Calculated properties

Crystal; Symmetry; System; Method; Remark; Result
bixbyite In2O3; Ia-3; Re substituting for In (site 1 of 2), 1 in 16; BEEF-vdW; doubtful: the moment doesn't fit the electron count, so bands are partly filled on this k-mesh; "net spin magnetic moment per cell 2.963 Bohr magnetons; maximum spin magnetic moment on a single atom 2.326 Bohr magnetons"
Cr3Mn3O8; C2/m; neutral V_Cr defect (site 2 of 2), simulation box of 28 atoms; r²SCAN; not the ground state; "net spin magnetic moment per cell 40 Bohr magnetons; maximum spin magnetic moment on a single atom 4.072 Bohr magnetons"
Rb6Ag3Cr3Se2Cl16; P1; short dopant–dopant distance; r2SCAN+rVV10; -; "net spin magnetic moment per cell 9 Bohr magnetons; maximum spin magnetic moment on a single atom 2.892 Bohr magnetons; pair interaction energy (negative = attractive) -1.300 eV"
LaTiNbO6; C2; F_O defect (site 2 of 6), 1 out of 24; r2SCAN+D3(BJ)-ATM; -; "net spin magnetic moment per cell 1 Bohr magnetons; maximum spin magnetic moment on a single atom 0.481 Bohr magnetons"
MgMnSe2O8; I-4m2; neutral Mg_Se defect (site 2 of 2), simulation box of 36 atoms; MVS; -; "net spin magnetic moment per cell 11 Bohr magnetons; maximum spin magnetic moment on a single atom 4.589 Bohr magnetons"
Cs3Rb2CuSb2; R-3m; neutral V_Sb defect, simulation box of 32 atoms; r2SCAN+rVV10; -; "net spin magnetic moment per cell 1 Bohr magnetons; maximum spin magnetic moment on a single atom 0.063 Bohr magnetons"
MgTiF6; R-3; Au_Mg defect, 1 out of 4; MS1; -; "net spin magnetic moment per cell 1 Bohr magnetons; maximum spin magnetic moment on a single atom 0.684 Bohr magnetons"
Sc2TiVO6; R3; neutral Sc vacancy (site 2 of 2), 40-atom cell; GGA-PBEsol; not the ground state; "net spin magnetic moment per cell 9 Bohr magnetons; maximum spin magnetic moment on a single atom 1.473 Bohr magnetons"
Ca3V2O8; C2/m; W_V defect, 1 out of 8; LDA+U; -; "net spin magnetic moment per cell 1 Bohr magnetons; maximum spin magnetic moment on a single atom 0.895 Bohr magnetons"
Mg4HfSnO8; F-43m; Sb_Sn defect, 1 out of 4; GGA-PBEsol; -; "net spin magnetic moment per cell 0.926 Bohr magnetons; maximum spin magnetic moment on a single atom 0.124 Bohr magnetons"
double perovskite Sr2AlTaO6; Fm-3m; Hg_Al defect, 1 out of 4; r²SCAN; doubtful; "net spin magnetic moment per cell 0.999 Bohr magnetons; maximum spin magnetic moment on a single atom 0.251 Bohr magnetons"
CaMgGe; P31m; neutral V_Ge defect (next to 3 Ca and 6 Mg), simulation box of 27 atoms; BLYP; doubtful; net spin magnetic moment per cell 0.000 Bohr magnetons
Mg2Zn5FeSe4Te4; Cm; short dopant–dopant distance; r²SCAN; -; "net spin magnetic moment per cell 8 Bohr magnetons; maximum spin magnetic moment on a single atom 3.515 Bohr magnetons"
LiNbO2; P63/mmc; Ir substituting for Li, 12.5% Ir; r²SCAN; -; "net spin magnetic moment per cell 2 Bohr magnetons; maximum spin magnetic moment on a single atom 1.456 Bohr magnetons"
LaCuS2; P21/c; As substituting for S (3-fold site), 1 in 16; DFT-LDA; doubtful; "net spin magnetic moment per cell 0.000 Bohr magnetons; maximum spin magnetic moment on a single atom 0.000 Bohr magnetons"
LaCu2Sb2Se2O4; I4/mmm; Co_Cu defect, 1 out of 8; HSE12; -; "net spin magnetic moment per cell 2.253 Bohr magnetons; maximum spin magnetic moment on a single atom 2.488 Bohr magnetons"
Sc3GaO6; R-3; Ge_Ga defect (site 1 of 2), 1 out of 4; DFT-LDA; doubtful; "net spin magnetic moment per cell 0.000 Bohr magnetons; maximum spin magnetic moment on a single atom 0.000 Bohr magnetons"
SrFeO6I; P312; Cl_I defect, 1 out of 6; GGA-PBEsol; "not the ground state; doubtful: the moment doesn't fit the electron count, so bands are partly filled on this k-mesh"; "net spin magnetic moment per cell 29.77 Bohr magnetons; maximum spin magnetic moment on a single atom 3.880 Bohr magnetons"
kesterite-type Cu2ZnGeS4; -; Ir_Zn defect, 1 out of 4; DFT-LDA; doubtful: the moment doesn't fit the electron count, so bands are partly filled on this k-mesh; "net spin magnetic moment per cell 1.254 Bohr magnetons; maximum spin magnetic moment on a single atom 0.514 Bohr magnetons"
P2WO8; C2/m; Si substituting for P (site 2 of 2), 1 in 8; BEEF-vdW; -; "net spin magnetic moment per cell 1 Bohr magnetons; maximum spin magnetic moment on a single atom 0.419 Bohr magnetons"
CdZn3S2Te2; Cm; Ga_Zn defect (site 6 of 6), 1 out of 12; PBE0; doubtful; "net spin magnetic moment per cell 0.500 Bohr magnetons; maximum spin magnetic moment on a single atom 0.159 Bohr magnetons"
YNiBi; I-4m2; neutral Y_Bi defect, biaxially strained by +2% in the (001) plane, cell of 24 atoms; GGA-PBEsol; doubtful: the moment doesn't fit the electron count, so bands are partly filled on this k-mesh; "net spin magnetic moment per cell 0.660 Bohr magnetons; maximum spin magnetic moment on a single atom 0.117 Bohr magnetons"
GaS; R-3m; Co_S defect, 1 out of 14; vdW-DF2; -; "net spin magnetic moment per cell 1 Bohr magnetons; maximum spin magnetic moment on a single atom 1.211 Bohr magnetons"
Ca3STe2; P-3m1; neutral Li interstitial, 24-atom cell; r²SCAN; doubtful: the moment doesn't fit the electron count, so bands are partly filled on this k-mesh; "net spin magnetic moment per cell 0.665 Bohr magnetons; maximum spin magnetic moment on a single atom 0.027 Bohr magnetons"